mBEEF run on intermetallic Ca2MgCu4 (No. 140) (remark: doubtful: it includes the strain energy of another functional's geometry) finished: energy of formation = -0.1 eV per atom
r²SCAN run on CuZn2P2O8 (No. 2) finished: calculated widest gap near the Fermi level = 2.252 eV, calculated gap between filled and empty levels = 1.676 eV
AM05 run on Sn4Ge3C (No. 215) finished: density of states within about 0.4 eV of the Fermi level = 0.145 states/eV per atom
r²SCAN run on ordered NiGe0.5Si0.5 (No. 11) finished: density of states within about 0.2 eV of the Fermi level = 0.261 states/eV per atom
rVV10 run on ordered PtSe1.5Te0.5 (No. 6) finished: density of states within about 0.4 eV of the Fermi level = 0.349 states/eV per atom
DFT-LDA run on In7GaP7As (No. 6), neutral In vacancy (site 5 of 7), 32-atom supercell, referenced to the pure elements (remark: doubtful: it includes the strain energy of another functional's geometry) finished: defect formation energy = 4.1 eV
r²SCAN run on β-MoSi2 (No. 180), O atom occupying a Si lattice site, site fraction 1/18 finished: lattice constant a = 4.634 Å, lattice constant c = 6.508 Å, mean distance from the doped site to its 10 nearest neighbours = 2.596 Å, change in volume per atom = 0.364 %
HSE run on MgBe2S3 (magnesium beryllium sulfide) (No. 9), (010) face, film 16.4 angstroms in thickness finished: mean distance to the nearest neighbour = 2.131 Å, distance between the film's outermost nuclei = 14.75 Å, shortest distance between two atoms = 1.998 Å
vdW-DF3-opt1 run on Rh2AgZn3 (Cmmm), (010) surface, 12.7 Å film finished: work function = 5.0 eV
PET-MAD-S 1.6+D3(BJ) (machine-learned potential) run on MgHg2Zn5S8 (P3m1), neutral Hg vacancy (site 1 of 2), 48-atom cell, from the pure elements finished: defect formation energy = 2.1 eV
r²SCAN run on Cs2Tl3Cl5 (C2/m), (010) surface, 9.1 Å film finished: electron affinity = 1.1 eV
AM05 run on Sr2NbO4 (I4/mmm) finished: density of states within about 0.4 eV of the Fermi level = 0.359 states/eV per atom